Computed values

HSE06 predicts that an O vacancy with 2 N in place of 2 O beside it near the interface of Al2SiO5 on GaN(0001) (0.8 Å deep in a-Al₂SiO₅ on Ga-face GaN (0001), interface 1) (remark: one site in one model; involves a charge at which two N have bonded as N2 or its anion; the defect moves or rebonds away from this site; this method missed its lab check) has a one third of the trace of the 14N hyperfine tensor A, atom with the most spin, charge state +3 of 31.0 MHz.
GGA-PBEsol predicts that an ordered alloy with In on 1 of 16 Mo sites in Mo [Im-3m] (neutral Mo15In cell of symmetry Pm-3m, in tension along [100], other stresses relaxed) (remark: not checked against measurements; earlier instabilities weren't tested) has an ideal tensile strength σ_ideal at the first Cauchy stress maximum of 22.5 GPa, an ε_eng at peak tensile stress of 11.2 % and a relative change in theoretical tensile strength σ_th vs. the pure host of -25.5 %.
r²SCAN predicts that an In atom (bonded to 5 O and 1 H; to 6 O without the defect; 2.06 Å from the defect) at an O vacancy with one H 3.4 Å away (charge -1; as H on metal; the missing O was bonded to 3 In and 1 Zn; the metals nearest to the vacant site are In at 1.7 Å, In at 2.0 Å, In at 2.4 Å, In at 2.5 Å and Zn at 3.7 Å) in amorphous In-Zn oxide (In:Zn = 5:1) (remark: not checked against measurements; a learned potential made the glass; the structure isn't a minimum in HSE06; it may ionize in a larger cell; metals trap two of the electrons, and in HSE06 such forms are almost never as stable as charge +1; without the cell's charged background, about 0.2 eV higher per unit of positive charge; with the core hole its sign may differ) has a ΔE_B(In 1s, initial state) with respect to the pristine-film In average of 0.20 eV and a defect-induced initial-state shift in the In 1s binding energy of the same atom of 0.28 eV.
r2SCAN with semicore states gives an O atom (bonded to 3 In at 2.07 to 2.09 Å) in amorphous indium-gallium oxide (2:1 In:Ga) (pristine, quenched model 6) (remark: such values missed their lab check; a learned potential made the glass) an electric quadrupole coupling constant C_Q of the O-17 nucleus of 4.46 MHz.
rev-vdW-DF2//r2SCAN+rVV10 predicts that the reaction Co(hfac)2* → Co(hfac)2(g) at the added Co atom (originally bonded to 3 Co) on adatom-bearing Co(0001) (1.31 nm² surface cell) (remark: not checked against measurements; another spin state is close in energy; crowded by its periodic images) has an etch product desorption energy of 3.21 eV.
BEEF-vdW on rev-vdW-DF2 geometries predicts that an ordered monolayer of the phosphonic acid C8H19O3P (R-PO(OH)2 → RPO3* + H2, R = octyl) on pristine (111) facet of Rh (molecules packed at 4.6 per nm², 2 to a cell) (remark: not checked against measurements) has an average reaction energy per adsorbate (uncoated surface and gas as reference, negative = favourable) of -0.66 eV and a φ (uncoated substrate) of 5.36 eV.
r2SCAN+rVV10//rev-vdW-DF2 predicts that atomic Cl adsorbed on Si-terminated TaSi2(10-12) precovered with 17.7 Ta per nm² (1.53 nm² cell) (remark: the same calculation in rev-vdW-DF2 missed its lab check on clean surfaces; the surface itself rearranges; an adsorbed state may be short-lived; the layer has a lower arrangement that the search missed) has an E_ads (negative if bound) of -5.18 eV.
transition-state theory on PBEsol with r2SCAN+rVV10's prefactor predicts that a single Ag adatom at an A step (with a square microfacet) of Zn(0001) (remark: the same calculation in r2SCAN+rVV10 missed its lab check on barriers; only a scale, as the barrier is under 3 kT) has a terrace diffusion hop rate per path at 25 °C of 1.2e+12 s⁻¹, a terrace diffusion hop rate per path at 100 °C of 1.2e+12 s⁻¹, a terrace diffusion hop rate per path at 250 °C of 1.2e+12 s⁻¹ and a terrace diffusion hop rate per path at 400 °C of 1.3e+12 s⁻¹.